MnRu2As (space group No. 123), neutral vacant Mn site (Va_{Mn}), 32-atom host supercell by PBEsol+DMFT -> largest lasting moment of a d shell in the paramagnet 3.450 μB, largest instantaneous moment of a d shell 3.640 μB
copper(II) cyanamide (space group No. 63) by PBEsol+DMFT -> largest lasting moment of a d shell in the paramagnet 0.055 μB, largest instantaneous moment of a d shell 0.580 μB, mass enhancement of the quasiparticles 1.078
Pt5NiAs (space group Pmmm) by PBEsol+DMFT -> largest lasting moment of a d shell in the paramagnet 0.598 μB, largest instantaneous moment of a d shell 1.071 μB
O3-LiMoO2 (10-10) surface, 5.6 Å thick layer by PBEsol+DMFT -> largest lasting moment of a d shell in the paramagnet 0.385 μB, largest instantaneous moment of a d shell 1.742 μB, mass enhancement of the quasiparticles 1.229
manganese gallium oxide (110) surface (space group No. 12), 14.3 Å thick layer by PBEsol+DMFT (remark: not the ground state) -> largest lasting moment of a d shell in the paramagnet 4.846 μB, largest instantaneous moment of a d shell 4.861 μB
CoAl11 (space group No. 164), Pt replacing Co (Pt_{Co}), 1/4 substitution by PBEsol+DMFT -> largest lasting moment of a d shell in the paramagnet 0.440 μB, largest instantaneous moment of a d shell 1.398 μB
MgMn6P4 (space group No. 187), neutral Mg-on-P antisite defect (Mg_{P}) (6-fold site), 33-atom host supercell by PBEsol+DMFT -> largest lasting moment of a d shell in the paramagnet 2.366 μB, largest instantaneous moment of a d shell 2.852 μB
NaLuRuH6 (space group No. 216) by PBEsol+DMFT -> largest lasting moment of a d shell in the paramagnet 0.004 μB, largest instantaneous moment of a d shell 1.280 μB